Calculated properties

Compound & Space group & Case & Theory & Remark & Electron affinity [eV] \\
\hline
Hf3 O8 Sn1 (001) & Immm & thickness t = 6.8 Å & GGA-PBE & - & 4.52 \\
AlB2N2P & Imm2 & (100) surface, 6.7 Å film & GGA-PBEsol & - & 4.15 \\
CuPt-ordered Ga2PAs & R3m & (11-20) surface, 6.0 Å film & WC & - & 4.94 \\
Bi1 Sb3 Te6 & Cm & two-dimensional structure, 2 monolayers & PBE+D3(BJ) & - & 4.30 \\
In2PAs & R3m & (11-20) surface, 6.4 Å film & GGA-PBE & - & 4.42 \\
O2 S2 Se2 Sn3 & - & two-dimensional structure & HSE03 & - & 4.45 \\
N2 Si1 Zn1 (112̄0) & R3m & thickness t = 7.7 Å & GGA-PBE & - & 4.31 \\
As3 Ga1 In2 (112̄0) & P3m1 & thickness t = 4.2 Å & r²SCAN & - & 3.52 \\
Bi2 Mn1 Te4 & - & two-dimensional structure & GGA-PBE & - & 3.21 \\
GaAl2As3 & P3m1 & (11-20) surface, 8.0 Å film & r²SCAN & - & 4.07 \\
ordered BiSbSe₁.₅Te₁.₅ & Cm & two-dimensional structure, 1-layer slab & HSE06@PBE & doubtful & 4.61 \\
orthorhombic SrHfO₃ (100) & Pnma & thickness t = 8.6 Å & LDA & - & 2.29 \\